First-principles data

With PBEsol, we obtain for Ga5Sc3N8 in P3m1 a calculated lowest direct band-gap energy E_dir of 2.181 eV.